1. ordered HgAs0.25P1.75 (No. 1): HISS energy relative to the composition-weighted average of HgP2 and HgAs2 in their Pna21 forms 8.841 meV per atom